Computed values

When ZrGeO4 [I41/a] is calculated with RS-DDH, the calculated widest gap near the Fermi level is 6.277 eV and the calculated gap between filled and empty levels is 6.277 eV.

When Ge substituting for In in TlCu2InCl6 [R-3] (1 in 4) is calculated with HSE06, the calculated widest gap near the Fermi level is 2.254 eV and the calculated gap between filled and empty levels is 0.000 eV.

We ran r2SCAN0 on stannite Cu2ZnSiTe4 and found that its calculated widest gap near the Fermi level is 1.947 eV and its calculated gap between filled and empty levels is 1.947 eV. Experiment gives it a band gap of 1.47 eV (stannite, 300 K, direct).

When cesium-site rubidium (5-fold site) in Cs3MnO3 [P1] (1 in 12) is calculated with HISS, the calculated widest gap near the Fermi level is 3.872 eV, the calculated gap between filled and empty levels is 3.872 eV, the net spin moment of the cell is 0.000 μB and the largest spin moment on one atom is 3.324 μB.

We ran LC-ωPBE on CuMoO4-III (remark: not the ground state) and found that its calculated widest gap near the Fermi level is 7.514 eV, its calculated gap between filled and empty levels is 7.514 eV and its largest spin moment on one atom is 0.772 μB.

We ran r2SCAN+D3(BJ) on GeBiTe3 [P-31m] and found that its calculated widest gap near the Fermi level is 0.713 eV and its calculated gap between filled and empty levels is 0.713 eV.

When SnPt3S4Se4 [Cm] is calculated with HSEsol, the calculated widest gap near the Fermi level is 0.679 eV and the calculated gap between filled and empty levels is 0.679 eV.

We ran DD-r2SCANH on phosphorus-site antimony (site 6 of 6) in In7P6As [Cm] (8.33% Sb) and found that its calculated widest gap near the Fermi level is 1.168 eV and its calculated gap between filled and empty levels is 1.168 eV.

We ran HSE06 on silicon-site indium in SiP2O7 [P21/c] (1 in 4) and found that its calculated widest gap near the Fermi level is 6.457 eV, its net spin moment of the cell is 1 μB and its largest spin moment on one atom is 0.146 μB.

We ran GW (G0W0@r2SCAN) on AgAuS [P21/m] and found that its calculated widest gap near the Fermi level is 0.752 eV and its calculated gap between filled and empty levels is 0.752 eV.

When a neutral fluorine vacancy in MnVP2O8F2 [P-1] (28-atom cell) is calculated with r²SCAN, the calculated widest gap near the Fermi level is 0.680 eV and the calculated gap between filled and empty levels is 0.000 eV.

When BaSr2ZnF8 [P2/m] is calculated with PBEsol, the calculated widest gap near the Fermi level is 5.170 eV and the calculated gap between filled and empty levels is 5.170 eV.